Within DFT-PBEsol, rhombohedral TaNbV2O6 [R3, #146] (ferromagnetic (0001) planes stacked antiferromagnetically) is found to have a density of states within about 0.2 eV of the Fermi level of 0.509 states/eV per atom, a spin polarisation near the Fermi level of -8.70 %, a largest spin moment on one atom of 1.654 μB and an energy relative to the ferromagnetic start of 47.51 meV per V atom.
Within DFT-r2SCAN, orthorhombic In3S4 [Cmmm, #65] (-3% strain along [010], no Poisson relaxation) is found to have a density of states within about 0.2 eV of the Fermi level of 0.133 states/eV per atom and a uniaxial stress, positive in tension of -4.303 GPa.